Computed values

- tetragonal lanthanum copper oxide La₂Cu₂O₅ (space group P4₂/m): GGA-PBEsol electronic density of states near the Fermi level (within about 0.4 eV) 0.376 states/eV per atom
- tetragonal La₂Pd₅Zn₂ intermetallic (space group P4/mmm), neutral La vacancy (16-fold site), calculated in a cell of 36 atoms: GGA-PBEsol electronic density of states near the Fermi level (within about 0.4 eV) 0.367 states/eV per atom
- Ca6NiSb2 (space group P-62m), Pb substituting for Sb, 1 in 12: r2SCAN+SOC electronic density of states near the Fermi level (within about 0.4 eV) 0.571 states/eV per atom
- orthorhombic scandium palladium arsenide Sc₅Pd₂As (space group Fmmm): BEEF-vdW electronic density of states near the Fermi level (within about 0.4 eV) 0.992 states/eV per atom